DFT results

Crystal; Space group; experimental value; Method; Result
BaLaCuTeS2; Cmcm, orthorhombic; -; r2SCAN+rVV10 shifted to the HSE06 gap; "refractive index at long wavelengths 2.48; electronic permittivity 6.15; refractive index at 589 nm 2.71; birefringence at long wavelengths 0.109; birefringence at 589 nm 0.127; onset of direct absorption at 1 per μm 2.34 eV"
Ba2BiRuO6; Fm-3m, cubic; -; r2SCAN shifted to the HSE06 gap; "refractive index at long wavelengths 2.65; electronic permittivity 7.03; refractive index at 589 nm 2.96; onset of direct absorption at 1 per μm 1.66 eV; theoretical onset above band gap 0.16 eV; onset of direct absorption at 10 per μm 2.58 eV"
SrVHTeO6; P21/c, monoclinic; -; r2SCAN shifted to the HSE06 gap; "refractive index at long wavelengths 1.94; electronic permittivity 3.77; refractive index at 589 nm 1.99; birefringence at long wavelengths 0.071; birefringence at 589 nm 0.085; Abbe number 26"
K2SBr6; Fm-3m; -; r2SCAN+rVV10 shifted to the HSE06 gap; "refractive index at long wavelengths 2.48; electronic permittivity 6.14; refractive index at 589 nm 3.05; onset of direct absorption at 1 per μm 2.29 eV; theoretical onset above band gap 0.38 eV; onset of direct absorption at 10 per μm 2.37 eV"
B2CS; I-42d, tetragonal; -; r2SCAN shifted to the HSE06 gap; "refractive index at long wavelengths 2.66; electronic permittivity 7.08; refractive index at 589 nm 2.74; birefringence at long wavelengths 0.116; birefringence at 589 nm 0.132; onset of direct absorption at 1 per μm 4.42 eV"
KAgInF6; C2, monoclinic; -; r2SCAN shifted to the HSE06 gap; "refractive index at long wavelengths 1.48; electronic permittivity 2.19; refractive index at 589 nm 1.50; birefringence at long wavelengths 0.124; birefringence at 589 nm 0.146; Abbe number 23"
LiMn(PO4)2; P-1; -; r2SCAN+U shifted to the HSE06 gap; "refractive index at long wavelengths 2.16; electronic permittivity 4.65; refractive index at 589 nm 2.56; birefringence at long wavelengths 0.571; birefringence at 589 nm 1.251; onset of direct absorption at 1 per μm 2.32 eV"
Li4Tb3ErTe8; R-3m, rhombohedral; -; r2SCAN+rVV10 shifted to the HSE06 gap; "refractive index at long wavelengths 2.78; electronic permittivity 7.73; refractive index at 589 nm 3.18; birefringence at long wavelengths 0.136; birefringence at 589 nm 0.273; onset of direct absorption at 1 per μm 2.77 eV"
Cs2SrBr2Cl2; I4/mmm; -; r2SCAN+rVV10 shifted to the HSE06 gap; "refractive index at long wavelengths 1.63; electronic permittivity 2.66; refractive index at 589 nm 1.65; birefringence at long wavelengths 0.016; birefringence at 589 nm 0.017; Abbe number 40"
NpBrCl2; Cc; -; r2SCAN+rVV10 shifted to the HSE06 gap; "refractive index at long wavelengths 1.83; electronic permittivity 3.35; refractive index at 589 nm 1.88; birefringence at long wavelengths 0.120; birefringence at 589 nm 0.153; Abbe number 21"
Cs2UI2Br4; I4/mmm; -; r2SCAN+U shifted to the HSE06 gap; "refractive index at long wavelengths 1.81; electronic permittivity 3.27; refractive index at 589 nm 1.86; birefringence at long wavelengths 0.023; birefringence at 589 nm 0.028; Abbe number 22"
Mg2CdZn2Te5; I-4m2, tetragonal; -; r2SCAN+rVV10 shifted to the HSE06 gap; "refractive index at long wavelengths 2.53; electronic permittivity 6.38; refractive index at 589 nm 2.77; birefringence at long wavelengths 0.005; birefringence at 589 nm 0.022; onset of direct absorption at 1 per μm 2.38 eV"
CaTbCuSe3; Cmcm, orthorhombic; -; r2SCAN shifted to the HSE06 gap; "refractive index at long wavelengths 2.63; electronic permittivity 6.89; refractive index at 589 nm 2.87; birefringence at long wavelengths 0.059; birefringence at 589 nm 0.075; onset of direct absorption at 1 per μm 2.43 eV"
KTlSn2Br6; R3, rhombohedral; -; r2SCAN+rVV10 shifted to the HSE06 gap; "refractive index at long wavelengths 2.14; electronic permittivity 4.58; refractive index at 589 nm 2.28; birefringence at long wavelengths 0.079; birefringence at 589 nm 0.099; Abbe number 9.8"
La3AuGeSe7; P63; -; r2SCAN+rVV10 shifted to the HSE06 gap; "refractive index at long wavelengths 2.83; electronic permittivity 8.01; refractive index at 589 nm 3.13; birefringence at long wavelengths 0.078; birefringence at 589 nm 0.114; onset of direct absorption at 1 per μm 2.42 eV"
KH2PO4; Fdd2; "KH2PO4 (I-42d): electronic permittivity 2.28 (single crystal, at 500 nm, in the basal plane, square of index near 500 nm, not long-wavelength limit), size of the birefringence 0.0339 (at 1064 nm); KH2PO4 (tetragonal, I-42d): refractive index 1.507 (at 633 nm)"; r2SCAN shifted to the HSE06 gap; "refractive index at long wavelengths 1.51; electronic permittivity 2.28; refractive index at 589 nm 1.52; birefringence at long wavelengths 0.046; birefringence at 589 nm 0.047; Abbe number 88"